crystal & symmetry & case & method & remark & result \\
\hline
Al7BN8 & Cm & C on Al's site, an ordered alloy, on the 4b site with 4 N neighbours at a mean 1.90 Å & DD-RSH-CAM & - & distance from the C atom to its nearest neighbour, N (charge -3) 1.28 Å; displacement of the C atom from the lattice site (charge -3) 1.95 Å \\
amorphous oxide of In and Ga in the atomic ratio 1:5 & - & O atom (neighbours Ga at 1.87 Å (which has 4 O), Ga at 1.90 Å (5 O), Ga at 2.15 Å (3 O); 3.08 Å from the defect) at an O vacancy holding one H (charge -1; as H on metal; the missing O was bonded to 3 Ga; nearest metals Ga at 1.8 Å, Ga at 1.8 Å, Ga at 2.0 Å, Ga at 3.3 Å and Ga at 3.6 Å) & HSE06 on r2SCAN geometries & such values missed their lab check; a learned potential made the glass; metals trap two of the electrons, and in HSE06 such forms are almost never as stable as charge +1 & quadrupole coupling C_Q of ¹⁷O 6.34 MHz; field-gradient asymmetry η 0.18 \\
gas-phase reaction between Pt(CH$_{3}$)$_{2}$(CO)$_{2}$ and atomic O yielding Pt(CH$_{2}$)(CH$_{3}$)(CO)$_{2}$ and OH by abstraction & - & - & ωB97X-D3(BJ) & - & reaction entropy at 298 K and 1 bar 21.8 J/(mol K); zero-point contribution to the reaction enthalpy -12.2 kJ/mol \\
short-circuited Ru(0001)/ZrO$_{2}$(111)/Ru(0001) capacitor with a polar Pca2_1 film & - & 10 cation planes thick, hcp Ru strained to fit the film, abrupt single-domain model, polarization counted from cubic fluorite & TASK on r2SCAN+rVV10 geometries & the same calculation in r2SCAN+rVV10 missed its lab check; includes any change in the interface's bonding & change in the electron barrier on polarization switching (pointing away from the electrode minus toward it) -0.27 eV \\
amorphous oxide of In and Zn in the atomic ratio 2:1 & - & O atom (bonded to 2 In and 2 Zn; 2.70 Å from the defect) at an O vacancy holding two H (charge +2; as one H on metal and a hydroxyl; the missing O was bonded to 4 In; nearest metals In at 1.9 Å, In at 2.0 Å, In at 2.4 Å, In at 2.6 Å and In at 3.3 Å) & HSE06 on r2SCAN geometries & such values missed their lab check; a learned potential made the glass; includes a lasting rearrangement of the glass & quadrupole coupling C_Q of ¹⁷O 4.25 MHz \\
amorphous Ga-Zn oxide (Ga:Zn = 2:1) & - & O atom (neighbours Ga at 1.81 Å (which has 4 O), Ga at 1.84 Å (5 O), Zn at 2.06 Å (4 O); 3.53 Å from the defect) at an O vacancy (charge 0; the missing O was bonded to 2 Ga and 1 Zn; nearest metals Ga at 1.4 Å, Ga at 1.6 Å, Zn at 2.4 Å, Ga at 3.1 Å and Ga at 3.3 Å) & LAK ΔSCF on r2SCAN geometries & not checked against measurements; a learned potential made the glass & core-level O 1s binding-energy shift (relative to its element's mean in the defect-free film) -0.48 eV \\
the aqueous cleavage of the Ge-O bond of Ge(OH)3-OSiH3 (a cluster model of SiGe's oxide) by H3PO4 & - & 1 further explicit water, etchant at 1 mol/L, associative path & ωB97M-V/SMD//B3LYP-D4 & this method missed its lab check & Gibbs energy of the product complex relative to the separated reactants (25 °C) 18.1 kJ/mol \\
the aqueous cleavage of the Si-O bond of SiF3-OSiH3 (a cluster model of SiO2) by NH3 & - & 3 further explicit waters, etchant at 1 mol/L, an alternative to the lowest path found, associative path & ωB97M-V/SMD//B3LYP-D4 & this method missed its lab check; rough, as a constrained structure stands in for a saddle & Gibbs energy barrier at 25 °C (largest rise from the reactants or any minimum reached first) 37.3 kJ/mol \\